According to RPBE on rescaled r2SCAN geometries, a substrate-free layer, 0.44 nm thick, parallel to the (111) plane of rhodium (Fm3̄m, no. 225) (2 ML thick) (remark: not checked against measurements; the relaxation wasn't fully converged) has a formation energy per atom relative to the parent bulk crystal at 0 K of 0.715 eV atom⁻¹ and an excess energy per unit nominal surface area at 0 K of 1.78 J m-2.

According to optB88-vdW//r2SCAN+rVV10, a full inhibitor layer of p-toluidine (bound by toluidine → C7H8N* + ½ H2) on bare (110) face of tungsten (1.48 nm² slab cell, inhibitor loading 2.0 molecules/nm²) (remark: r2SCAN+rVV10 missed its lab check on layers' densities and losses) has an average reaction energy per molecule of -2.27 eV and an adsorption reaction energy of the weakest-bound molecule in the layer (negative = exothermic) of -1.46 eV.

According to transition-state theory on rev-vdW-DF2//r2SCAN+rVV10, the reaction O-H* + Hf(NMe2)4 → O-Hf(NMe2)3* + HNMe2 (Hf(NMe2)4 = tetrakis(dimethylamido)hafnium) at a full inhibitor layer of pyridine (bound by pyridine + H* → C5H6N*; 1.4 per nm²) on amorphous TiO₂ with 4.1 OH/nm² (lateral cell area 1.46 nm², under 10 Pa of gas) (remark: not checked against measurements; from a constrained structure, not a true saddle; one patch of a glass that a learned potential made; the reference layer relaxed to a lower form; with estimated vibrations) has an Arrhenius activation energy of the reaction from the adsorbed state at 250 °C of 0.64 eV, a log10 of the surface reaction rate constant relative to the adsorbed state, k in s⁻¹, T = 250 °C of 6.9 and a log10 of the reaction probability per surface collision at 250 °C of -2.9.

According to r2SCAN-D4/SMD//B3LYP-D4 with 12 explicit outer waters, the aqueous-phase ligand exchange [Zn(C₂H₄NO₂)(H₂O)₄]⁺ + C₂H₄NO₂⁻ → [Zn(C₂H₄NO₂)₂(H₂O)₂] + 2 H₂O (ligand, in any protonation state: glycinate) (remark: the same calculation in ωB97M-V/SMD missed its lab check; the method's mean absolute error on like measurements is 1.9 log units) has a log10 of the complex formation constant at 25 °C of 3.0.

At the ωB97X-D3(BJ) level, gaseous BH(OiPr)⁺ (singlet, cation of: hydrido(isopropoxo)boron) shows a stockholder (Hirshfeld) charge on B of 0.55 e, a Hirshfeld partial charge on the terminal hydrogen bound to the central boron of 0.08 e and a total Hirshfeld charge of the OCH(CH₃)₂ fragment of 0.38 e.

According to RPBE on rescaled PBEsol geometries, a free-standing 1.27 nm diameter [100] nanowire of CoAl (Pm-3m) (32 atoms per repeat, as Al16Co16) (remark: this method missed its lab check on elements' work functions) has a work function Φ of 4.13 eV.

At the r2SCAN-D4/SMD//B3LYP-D4 level, the aqueous cleavage of the Si-O bond of SiF3-OB(OH)3⁻ (a cluster model of borosilicate glass) by HF with H3O⁺ (microsolvated by 3 additional H2O, c(preassociated etchant) = 1 mol/L, associative path) (remark: this method missed its lab check; in ωB97M-V/SMD it lies below a neighboring minimum, so is no barrier from that side) shows a relative Gibbs energy of TS2 (hydrogen transfer, 25 °C, separated reactants as zero) of -36.9 kJ/mol.

According to ωB97M-V//ωB97X-D3(BJ), the gas-phase dissociative electron attachment e⁻ + Mg(allyl)2 → Mg(allyl) + allyl⁻ (remark: not checked against measurements) has a reaction threshold energy from thermochemistry at 0 K of 1.81 eV.